Within optB88-vdW//rev-vdW-DF2, the surface dissociation step Si2(ad) → 2 Si(ad) on molybdenum(321) (remark: not checked against measurements; an adsorbate's atoms are at most weakly bonded to each other) is found to have a reaction energy E_rxn, non-interacting separate adsorbates of -0.19 eV.
scission of CH3CH(CH2)NCHCNC* into CH3C(CH2)NCHCNC* and H* on the (100) face of the δ phase of Ni2Si terminated by Ni (axes b < a < c) was studied in harmonic transition-state theory on optB88-vdW//rev-vdW-DF2 (remark: the same calculation in rev-vdW-DF2 missed its lab check on barriers), where its log10 of the rate constant of the forward reaction in s⁻¹ at 200 °C equals 4.4, its log10 of the rate constant of the forward reaction in s⁻¹ at 300 °C equals 5.9, its log10 of the rate constant of the forward reaction in s⁻¹ at 400 °C equals 6.9 and its log10 kb (s⁻¹ per site, unit coverages) at 300 °C equals 4.7.
An O atom (bonded to 1 In, 1 Ga and 1 Zn; 3.15 Å from the defect) at interstitial H (charge -1; as a hydroxyl; nearest metals Zn at 2.3 Å, Ga at 2.3 Å, Zn at 2.6 Å, Zn at 2.7 Å and In at 2.7 Å) in a-InGaZnO (In:Ga:Zn = 4:2:3) was studied in r²SCAN (remark: such values missed their lab check; a learned potential made the glass; metals trap two of the electrons, and in HSE06 such forms are almost never as stable as charge +1), where its ¹⁷O quadrupolar coupling constant C_Q equals 4.52 MHz and its quadrupolar asymmetry equals 0.74.
The point defect Al_C in 3C-carborundum (defect charge +1, spin moment 2 μB, concentration 1·10²⁰ cm⁻³, neglecting scattering by free electrons and holes) was studied in r²SCAN + T-matrix and Boltzmann transport (remark: this method missed its lab check on dopants that give free carriers; the defect's scattering is probably a little low; leaves out scattering by the defect's spin or reorientation; may not be converged in the phonon mesh; rough, as its electronic state depends on the k-points), where its lattice thermal conductivity suppression (1 − κL/κL,0) at 300 K equals 63 % and its defect contribution to the thermal resistivity at 300 K equals 3.4 m K/kW.